DFT results

(SF3)(BF4) [Pnma, no. 62], (211) surface plane / r2SCAN+rVV10 / ionization energy: 8.63 eV
BaPtBi [P-6m2, no. 187] / r2SCAN+rVV10 / mean atomic volume: 30.7 Å^3/atom